{"compound": "Hf3CN2", "space_group": "C2/m", "system": "C2/m order with 50% unlike pairs", "method": "DFT-PBEsol", "density of states within about 0.4 eV of the Fermi energy [states/eV per atom]": 0.256}
{"compound": "VWS2Se2", "space_group": "P-3m1", "method": "r²SCAN+D3(BJ)+SOC", "density of states within about 0.4 eV of the Fermi energy [states/eV per atom]": 0.186, "largest single-site spin moment (m_max) [μ_B]": 1.016, "magnitude of the largest atomic orbital magnetic moment [μ_B]": 0.008}
{"compound": "Ba4BiO6", "space_group": "R-3c", "system": "(10-10) biaxial strain, ε = +1.2%", "method": "DFT-PBEsol", "density of states within about 0.4 eV of the Fermi energy [states/eV per atom]": 0.235, "E_strain [meV/atom]": 2.258, "mean biaxial stress (tension positive) [GPa]": 1.575}
{"compound": "Sr2CoO3Cl", "space_group": "P4/nmm", "system": "no spin", "method": "DFT-PBEsol", "density of states within about 0.4 eV of the Fermi energy [states/eV per atom]": 0.510, "energy relative to the ferromagnetically initialized state [meV per Co atom]": -26.03}